AuAlTe$_2$ [#122] | PET-OMat-S (machine-learned potential) | formation energy -0.30 eV per atom
ordered Zr$_{0.75}$Ti$_{0.25}$S$_2$ [#1] | PBEsol | formation energy -1.49 eV per atom
Ga$_7$N$_5$As$_2$ [#160] | HSE06 | formation energy -0.27 eV per atom
YCuP [#189] | vdW-DF-cx (remark: doubtful: it includes the strain energy of another functional's geometry) | formation energy -0.87 eV per atom
CaCu$_2$Se$_2$ [#164] | HSE06 | formation energy -1.04 eV per atom
ordered Sn$_{0.2}$Si$_{0.8}$C [#119] | r2SCAN | formation energy -0.07 eV per atom
CuSn$_2$ [#225] | PBEsol | formation energy -0.01 eV per atom
Sr$_4$GeSe$_5$ [#79] | LDA | formation energy -1.70 eV per atom
Zr$_2$Fe$_2$Sn [#65] | PBEsol | formation energy -0.35 eV per atom
SrCaSc$_2$P$_2$O$_2$ [#6] | MACE-MPA-0 (machine-learned potential) | formation energy -2.17 eV per atom
Mg6AlSn [P4/mmm] | PBEsol | formation energy -0.08 eV per atom
Na$_2$H$_2$S [#15] | PBEsol | formation energy -0.62 eV per atom
Zr3MoS4Se2Te2 [P1] | LDA (remark: doubtful: it includes the strain energy of another functional's geometry) | formation energy -1.10 eV per atom
YNi$_2$Zn [#194] | r2SCAN | formation energy -0.39 eV per atom
CrSnO$_2$ [#194] | LDA | formation energy -1.75 eV per atom
Ca$_4$Sn$_2$Te$_3$Se$_3$ [#12] | PBEsol (remark: doubtful: it relaxed to a cell whose proportions differ from the given one's by over 8%) | formation energy -1.30 eV per atom